γ-manganous sulfide, at 1.5 GPa by DFT-PBEsol (remark: not the ground state) -> relative change in volume ΔV/V_0 -3.036 %
CdH6Pb2 (#139) by DFT-PBEsol -> electronic DOS in a window of about ±0.2 eV centered on the Fermi energy 0.116 states/eV per atom
Al7Ta6 (#166) by PET-OMat-S (machine-learned potential) -> E_form -0.25 eV atom⁻¹
Au9MnPt2 (#123) by PBEsol+DMFT -> long-time d-shell moment in the paramagnet (maximum over sites) 3.882 Bohr magnetons, largest instantaneous d-electron local moment 3.959 Bohr magnetons
Ca2N2Ni (#12) by hybrid DFT (HSE06) (remark: doubtful) -> calculated E_g (direct) 0.663 eV
BiPSiZn (#9) by MACE-MPA-0 (machine-learned potential) -> cell volume per atom 24.5 Å^3/atom
Ag2K2S4Ti (#1) by DFT (r2SCAN) -> relative energy taking the C222 atomic ordering with 100% unlike-species pairs as zero 101.8 meV per atom
CoIr2Zr4 (#166) by DFT-PBEsol -> electronic DOS in a window of about ±0.2 eV centered on the Fermi energy 0.727 states/eV per atom, spin polarization near E_F 20.48 %, highest spin moment of any atom 0.895 Bohr magnetons
AlMnO6Sc2 (#146) by SevenNet-l3i5 (machine-learned potential) -> lowest Γ-point phonon frequency excluding acoustic modes (imaginary reported as negative) -165.7 cm-1
Pb4SSe2Te (Cmme) by DFT-PBEsol -> energy relative to the ordered I-4m2 structure -5.156 meV per atom
PdTe5 (C2/m), -1% biaxial strain in the (001) plane by DFT-PBEsol (remark: doubtful: it relaxed to a cell whose proportions differ from the given one's by over 8%) -> electronic DOS in a window of about ±0.2 eV centered on the Fermi energy 0.314 states/eV per atom, elastic strain energy 1.305 meV per atom, average in-plane stress (σ_xx + σ_yy)/2 (tensile > 0) -0.672 GPa
AsNi2O8Sb (#44) by DFT-PBEsol -> magnetic moment per atom 0.16 μB per atom
MoO6W, sheet, -0.8% biaxial strain in its plane by DFT (r2SCAN) (remark: doubtful) -> VBM depth below vacuum 8.50 eV
NbW7 (P4/mmm), at 16 GPa by hybrid DFT (HSE06) -> calculated energy band gap 0.00 eV
C5H5NTe3 (P-1) by optPBE-vdW (remark: doubtful: it includes the strain energy of another functional's geometry) -> E_form 0.29 eV atom⁻¹
SnPt2MoS8 (P2/m) by r2SCAN+rVV10 -> cell volume per atom 19.9 Å^3/atom
Ca3LaS4 (#65) by DFT-PBEsol -> electronic DOS in a window of about ±0.2 eV centered on the Fermi energy 0.240 states/eV per atom
Ni5Co2SiGe3 (P3m1) by DFT (r2SCAN) (remark: doubtful: it includes the strain energy of another functional's geometry) -> E_form -0.16 eV atom⁻¹
cubic antiperovskite Ba3OSn, +2.4% biaxial strain in the (110) plane by PBE0-1/3 -> elastic strain energy 11.33 meV per atom, average in-plane stress (σ_xx + σ_yy)/2 (tensile > 0) 2.147 GPa
Pb3SnTe4 (C2/m), +1% biaxial strain in the (001) plane, other dimensions held by DFT (r2SCAN) -> elastic strain energy 2.232 meV per atom, average in-plane stress (σ_xx + σ_yy)/2 (tensile > 0) 1.040 GPa
Au2CdGeS3Se (#8) by DFT-PBEsol -> cell volume per atom 22.5 Å^3/atom
TiCr2VC2 (P63/mmc) by PET-OMat-S (machine-learned potential) -> E_form -0.26 eV atom⁻¹
Ga3In5Se8 (#156) by r2SCAN+D3(BJ) -> E_form -0.65 eV atom⁻¹
C5H5I3GaN (#14), on the lattice of C5H5Br3GaN by DFT (LDA) -> calculated energy band gap 2.08 eV